Formula, Case, Method, Remark, log10 of the ratio of reaction rate to collision rate at 100 °C in the high-pressure limit, log10 of the ratio of reaction rate to collision rate at 200 °C in the high-pressure limit, log10 of the ratio of reaction rate to collision rate at 300 °C in the high-pressure limit, log10 of the ratio of reaction rate to collision rate at 400 °C in the high-pressure limit
gas-phase abstraction Ni(Me-amd)2 + CH3 → Ni(CH3NC(CH3)NCH2)(Me-amd) + CH4, "Me-amd: N,N'-dimethylacetamidinate", transition-state theory with Eckart tunneling on ωB97M-V//ωB97X-D3(BJ), not checked against measurements, -7.8, -7.0, -6.5, -6.0
metathesis reaction InF3 + GeH4 → InHF2 + GeH3F in the gas phase, -, transition-state theory with Eckart tunneling on ωB97M-V//ωB97X-D3(BJ), not checked against measurements, -5.0, -4.7, -4.4, -4.2